Computed values

Q: What does ωB97X-D3(BJ) give for gaseous Pt(OH)(dmap) (name: (1-dimethylamino-2-propoxo)(hydroxo)platinum)?
A: The distance from the Pt centre to the nearest ligand O atom is 1.912 Å, the center-to-ligand d_max(Pt–O) is 1.939 Å, the interatomic distance d(Pt-N) is 2.086 Å, the min ∠N-Pt-O is 82 °, the largest angle subtended at Pt by N and O is 162 ° and the ∠O–Pt–O is 116 °.

Q: What does LAK with a full core hole on r2SCAN geometries give for an O atom (neighbours Zn at 2.03 Å (which has 4 O), Zn at 2.10 Å (5 O), In at 2.10 Å (5 O), In at 2.10 Å (6 O)) in amorphous In-Zn oxide (In:Zn = 2:1) (defect-free, quenched sample 1, 1 eV broadening, energy scale calibrated to ZnO's measured peak) (remark: not checked against measurements; a learned potential made the glass)?
A: The O K-edge XAS peak cross-section (1st of 4 peaks) is 0.73 Mb, the absolute height of the 2nd of 4 peaks in the oxygen K-edge absorption spectrum is 0.86 Mb, the O K-edge XAS peak height (absolute cross section, 3rd of 4 peaks) is 0.60 Mb and the O K-edge absorption cross section at the 4th of 4 peaks is 0.41 Mb.

Q: What does r2SCAN-D4//ωB97X-D3(BJ) give for the gas-phase abstraction Ru(cod)(CO)3 + H → Ru(cyclo[CH2CH2CHCHCH2CHCHCH])(CO)3 + H2 (cod: 1,5-cyclooctadiene) (remark: the same calculation in ωB97M-V missed its lab check on activation energies)?
A: The H(TS) − H(separated reactants) at 298 K on the doublet (S = 1/2) surface is -19.5 kJ/mol.

Q: What does DFT-PBEsol give for the band of the O-H stretch of OH bonded to Si (one mode per cell) at the reacting site before the step O-SiMe3* + InMe3 → O-InMe2* + SiMe4 (earlier: SiMe3(NMe2) binds at O-H and loses NMe2 as HNMe2) on α-cristobalite SiO2(101) with 4.9 single silanols per nm² (1.6 nm² cell) (remark: not checked against measurements)?
A: The infrared intensity per cell for polarization perpendicular to the surface is 32 km/mol.

Task: estimate the DFT-r2SCAN result for the hydrogen-fluorine pair (H(i)–F(O)) in C-type yttrium(III) oxide (charge 0, C1 symmetry, local vibrational mode: the highest of 3).
Answer: proportion of the vibrational mode's kinetic energy localised on the hydrogen of the defect 0.98 and displacement angle θ relative to ⟨111⟩ (defect H) 11 °

Q: What does DFT-r2SCAN give for titanium disilicide (space group Cmcm) (C49-type, a < c < b, tensile loading in the [001] direction, all other stress components zero) (remark: past the first instability in r2SCAN)?
A: The relative change in volume ΔV/V_0 under 15% tensile strain is 8.1 %, the relative change in volume ΔV/V_0 under 17.5% tensile strain is 9.4 %, the relative change in volume ΔV/V_0 under 20% tensile strain is 10.5 % and the relative change in volume ΔV/V_0 under 22.5% tensile strain is 11.3 %.

Task: estimate the DFT-r2SCAN result for F on O's site next to a vacancy of Sn in α-SnO (space group P4/nmm) (charge -1) (remark: such values missed their lab check, which had only other elements).
Answer: initial-state Sn 3d core-level binding-energy shift relative to the perfect crystal, averaged over 2 atoms 2.8 Å from the defect center -0.16 eV, Sn 3d E_B(defective) − E_B(pristine) in the initial-state picture for an atom 3.0 Å from the defect centre -0.02 eV, initial-state Sn 3d core-level binding energy shift relative to the pristine crystal, averaged over 2 atoms at 3.8 Å from the defect center (lower value of 2 inequivalent site types at that distance) -0.46 eV, Sn 3d BE shift vs. defect-free bulk in the initial-state approximation (single atom 3.8 Å from the defect centre, higher-valued of 2 environments at this distance) -0.12 eV, Sn 3d E_B(defective) − E_B(pristine) in the initial-state picture for an atom 3.9 Å from the defect centre -0.13 eV and Sn 3d E_B(defective) − E_B(pristine) in the initial-state picture for an atom 4.0 Å from the defect centre -0.33 eV

Task: estimate the LAK with a full core hole on r2SCAN geometries result for a hydroxyl's O at interstitial H (charge +1) in a-In–Ga–Zn–O with cation ratio In:Ga:Zn = 2:1:1 (remark: such values missed their lab check; a learned potential made the glass; some sites aren't minima in HSE06; some sites include a lasting rearrangement of the glass).
Answer: mean of 33 site-resolved O K-edge NEXAFS onsets (threshold of 0.25 Mb, spectra broadened by 1 eV and calibrated to the experimental peak of ZnO) 533.51 eV, O K-edge XANES onset energy (minimum across 33 sites, 0.25 Mb cross-section criterion, 1 eV broadening, energy scale aligned with the measured ZnO peak) 532.74 eV, maximum O K-edge absorption onset over 33 sites (cross-section threshold 0.25 Mb, 1 eV broadening, calibrated to the measured ZnO peak) 534.51 eV, O K-edge NEXAFS onset scatter (1σ, N = 33 sites) 0.45 eV, mean O K-edge absorption threshold energy over the 7 sites coordinated to 2 In and 1 Zn (defined at 0.25 Mb, 1 eV broadening, energy axis calibrated on the measured ZnO peak) 533.18 eV and site-averaged O K-edge XANES onset energy (8 sites with 3 In nearest neighbors, 0.25 Mb cross-section criterion, 1 eV broadening, energy scale aligned with the measured ZnO peak) 533.27 eV